{"formula": "orthorhombic Pd4Pt3Cu4", "sg": "Immm, orthorhombic", "xc": "r2SCAN meta-GGA", "average energy of the filled Cu d states [eV]": -2.20}
{"formula": "orthorhombic Pd2PtCu", "sg": "Cmmm, orthorhombic", "xc": "DFT (PBEsol)", "average energy of the filled Cu d states [eV]": -1.87}
{"formula": "Rh2CuPb", "sg": "Fm-3m", "xc": "r2SCAN meta-GGA", "average energy of the filled Cu d states [eV]": -2.30}